Calculated properties

r2SCAN+U and HSE06 run on CrTiSnO6 [P4_2nm, no. 102] finished: combined IR intensity of all vibrational modes = 17133 km/mol, frequency of the highest polar LO mode = 822 cm⁻¹
DFT (r2SCAN) run on BaCa2Ti2O7 [I4/mmm] finished: combined IR intensity of all vibrational modes = 20129 km/mol, frequency of the highest polar LO mode = 773 cm⁻¹
r2SCAN+rVV10 and r2SCAN run on Bi4As2S3 [P-3m1] finished: combined IR intensity of all vibrational modes = 13158 km/mol, frequency of the highest polar LO mode = 242 cm⁻¹